1. Y2TiSnO7 in Imma: r2SCAN shear modulus 106 GPa, Young's modulus 269 GPa
2. Fm-3m NbN(100) on C2/m MgV2O6(201): r2SCAN+rVV10 (remark: this method failed a lab check: work of separation) work of separation 1.32 J/m²
3. Pd7Se2(001)/NdCd(110) interface, coincidence cell 4: r2SCAN+rVV10 work of separation 3.34 J/m², shortest distance across 2.71 Å, contact potential 1.32 eV
4. Au(110) on KLaO2(0001), coincidence cell 4: r2SCAN+rVV10 with HSE06 band edges (remark: this method failed a lab check: a barrier's change between two metals on one substrate) electron barrier 4.43 eV, hole barrier 0.704 eV
5. film of CuInS2(110) on cubic PbTiO3(110): r2SCAN+rVV10 with HSE06 band edges valence offset (film less substrate) 1.62 eV, conduction offset (film less substrate) 0.0988 eV
6. Pt(110) on TiP2S6(100): r2SCAN+rVV10 with HSE06 band edges (remark: this method failed a lab check: a barrier's change between two metals on one substrate) electron barrier 0.535 eV, hole barrier 1.79 eV
7. AlB2(10-11)/AgYTe2(101) interface: r2SCAN+rVV10 shortest distance across 2.28 Å, interface dipole -0.147 eV
8. alpha-pentatantalum trisilicide: r2SCAN magnetic moment 0.0 μB/atom
9. film of InAs(111)A on hexagonal CdS(0001)B: r2SCAN+rVV10 with HSE06 band edges valence offset (film less substrate) 1.11 eV, conduction offset (film less substrate) -0.789 eV
10. P21/c MoO2(010) on P63/mmc Ru(0001): r2SCAN+rVV10 work of separation 2.53 J/m², shortest distance across 1.99 Å, contact potential 1.07 eV
11. zinc-blende Ge0.5Si0.5: r2SCAN work of adhesion to Mg(0001) by r2SCAN 1.29 J/m², energy of the interface with Mg(0001) by r2SCAN 0.70 J/m², wetting ratio with Mg(0001) by r2SCAN 1.054
12. ScPd3(110) on ZnSe(110): r2SCAN+rVV10 with HSE06 band edges (remark: this method failed a lab check: a barrier's change between two metals on one substrate) electron barrier 1.23 eV, hole barrier 1.11 eV
13. film of GdAlO3(100) on SiO2(001) [P41212]: r2SCAN+rVV10 with HSE06 band edges (remark: 4f levels left out) valence offset (film less substrate) 1.43 eV, conduction offset (film less substrate) 0.713 eV
14. Cu(111)/ThSe(100) interface: r2SCAN+rVV10 work of separation 1.85 J/m², shortest distance across 2.69 Å, contact potential 2.28 eV
15. LiF(100)/Ba2PdF6(100) interface: r2SCAN+rVV10 work of separation 0.402 J/m², shortest distance across 1.87 Å, interface dipole 0.0759 eV
16. film of MgGeN2(010) on Ta3N5(110): r2SCAN+rVV10 with HSE06 band edges valence offset (film less substrate) -0.575 eV, conduction offset (film less substrate) 1.36 eV
17. Th(111)/Ru(0001) interface, coincidence cell 2: r2SCAN+rVV10 work of separation 4.26 J/m², shortest distance across 2.60 Å, contact potential -1.56 eV
18. film of Ru(0001) on LaScO3(001) (orthorhombic perovskite type): r2SCAN+rVV10 with HSE06 band edges electron barrier 2.28 eV
19. film of Ba4Ta2O9(0001) on CaIn2P2(0001): r2SCAN+rVV10 with HSE06 band edges valence offset (film less substrate) -2.69 eV, conduction offset (film less substrate) 1.77 eV
20. bilayer with WSeTe on top of MoTeS: HSE06 with r2SCAN's spin-orbit shift (remark: unreliable, as it has next to no gap) calculated lower sheet's gap 1.49 eV, calculated upper sheet's gap 1.49 eV
21. GaN–In0.1875Al0.5625Ga0.25N heterointerface on GaN(10−10): HSE06 with spin–orbit coupling (remark: this method failed a lab check: barrier for holes) hole barrier from the first layer into the second 0.202 eV
22. Ba2HfS4(001)/NiTiO3(10-14) interface, coincidence cell 2: r2SCAN+rVV10 work of separation 0.816 J/m², shortest distance across 2.45 Å, interface dipole -1.44 eV
23. NdNbO4(010)/Si(110) interface, coincidence cell 3: r2SCAN+rVV10 work of separation 0.976 J/m², shortest distance across 1.73 Å, interface dipole -1.25 eV
24. film of HfS3(001) on Pb3O4(100): r2SCAN+rVV10 with HSE06 band edges valence offset (film less substrate) 0.000180 eV, conduction offset (film less substrate) 0.196 eV
25. WN(10-10)/cubic TaN(100) interface: r2SCAN+rVV10 work of separation 2.63 J/m², shortest distance across 2.16 Å, contact potential 1.97 eV
26. BaCu2S2(100)/CrSi2(10-10) interface: r2SCAN+rVV10 shortest distance across 2.20 Å
27. PbS(100)/SrBr2(001) interface: r2SCAN+rVV10 work of separation 0.290 J/m², shortest distance across 3.08 Å, interface dipole -0.401 eV
28. CuInTe2(001)/K2HgO2(001) interface: r2SCAN+rVV10 work of separation 0.198 J/m², shortest distance across 2.91 Å, interface dipole 1.69 eV
29. VNi3(101) on InAs(110): r2SCAN+rVV10 with HSE06 band edges (remark: this method failed a lab check: a barrier's change between two metals on one substrate) electron barrier -0.563 eV, hole barrier 0.854 eV
30. film of BaO(100) on LiF(100): r2SCAN+rVV10 with HSE06 band edges valence offset (film less substrate) 4.08 eV, conduction offset (film less substrate) -4.54 eV
31. TmMg(110)/FeRh(110) interface: r2SCAN+rVV10 work of separation 3.51 J/m², shortest distance across 2.55 Å, contact potential -0.964 eV
32. Ir(110)/As2Te3(100) interface: r2SCAN+rVV10 shortest distance across 2.43 Å, interface dipole 0.605 eV